DFT results

Q: What does r2SCAN give for Au2BaSn2 [P4/nmm, no. 129]?
A: The mean Bader charge (Ba) is 1.32 e, the mean Bader charge (Au) is -0.97 e and the mean Bader charge (Sn) is 0.31 e.

Task: estimate the r2SCAN result for BaFePu2N4 [Cmcm].
Answer: field gradient Vzz (Ba) 11.6 ×10²¹ V/m², field gradient's asymmetry (Ba) 0.68, quadrupole coupling size (Ba) 66.2 MHz, highest NQR line (Ba) 35.5 MHz, field gradient Vzz (Fe) -6.95 ×10²¹ V/m² and field gradient's asymmetry (Fe) 0.63